Simulation summary

ordered Mg₀.₂₅Cd₀.₅Zn₀.₂₅O (Pm, monoclinic) (-1.6% biaxial strain in the (100) plane) was studied in PBEsol, where its lattice constant a equals 5.416 Å, its lattice constant b equals 3.353 Å, its lattice constant c equals 6.031 Å, its density equals 5.738 g/cm³, its mean distance to the nearest neighbour equals 2.014 Å and its shortest distance from Cd to its first shell of neighbours equals 2.171 Å.
Within Stillinger-Weber (force field), Hg₇S₅Se₂ (I4̄m2, tetragonal) (remark: without LO-TO splitting) is found to have a top optical phonon of 346 cm-1.
Within SCAN, ordered Sn₀.₇₅Si₀.₂₅ (P3m1, trigonal) is found to have a theoretical band gap of 0.00 eV.
Mg₂TiO₄ (magnesium orthotitanate) (Fd3̄m, cubic) (on the lattice of Mg2SiO4) was studied in r²SCAN, where its theoretical smallest direct gap equals 5.376 eV.
ZrTiO4 (Cmmm) (+3.6% biaxial strain in the (001) plane, other dimensions held) was studied in LDA, where its mean in-plane stress, positive in tension equals 14.47 GPa.
Within PBE+U, CdCoF4 (Cmmm) (remark: doubtful) is found to have a hole mass (harmonic mean over directions) of 8.280 m_e.
Within LDA, VMoS₂Se₂ (P6̄m2, hexagonal) is found to have a density of states within about 0.2 eV of the Fermi level of 0.492 states/eV per atom, a spin polarisation near the Fermi level of -2.99 % and a largest spin moment on one atom of 0.295 μB.
SnSi₂ (I4/mmm, tetragonal) was studied in r²SCAN, where its density equals 4.924 g/cm³, its mean distance to the nearest neighbour equals 2.637 Å, its lattice constant a equals 3.372 Å, its lattice constant c equals 10.37 Å and its shortest distance from Sn to another atom equals 2.942 Å.
Within MACE-MPA-0 (machine-learned potential), TiNbSi4 (F222) is found to have a shear modulus (Hill average) of 122.0 GPa and a Young's modulus (Hill average) of 299.5 GPa.
Within MACE-MPA-0 (machine-learned potential), B2 IrAl (Pm3̄m, cubic) (at 4 GPa) is found to have a volume of 13.4 Å³/atom.
Within PBE, AlZr2NbO8 (I-4) (-2% uniaxial strain along [001]) is found to have a theoretical band gap of 2.85 eV.
Within GFN1-xTB (tight binding), WMo₂ReS₈ (P6̄m2, hexagonal) (-1.2% biaxial strain in the (0001) plane) (remark: doubtful: it relaxed to a cell whose proportions differ from the given one's by over 8%) is found to have a volume of 17.1 Å³/atom.